Simulation summary

1. the first intermediate in the aqueous cleavage of the Zr-O bond of ZrF3-OZr(OH)3 (a cluster model of ZrO2) by HF, 3 further explicit waters, etchant at 1 mol/L, a path on which the metal first binds the new group; at this point: with the bond whole and a new group other than water on the metal: ωB97M-V/SMD//B3LYP-D4 Wiberg bond order between the central Zr and the leaving O 0.91, q_IAO(central Zr) 1.82 e, q_IAO(leaving O) -0.81 e
2. the first intermediate in the aqueous cleavage of the Zr-O bond of Zr(OH)3-OZr(OH)3 (a cluster model of ZrO2) by HF2⁻, 1 further explicit water, etchant at 1 mol/L, a path on which the metal first binds the new group; at this point: with the bond whole and a new group other than water on the metal: ωB97M-V/SMD//B3LYP-D4 Wiberg bond order between the central Zr and the leaving O 0.89, q_IAO(central Zr) 1.80 e, q_IAO(leaving O) -0.84 e, bond order (Wiberg) of the new Zr–F linkage 0.66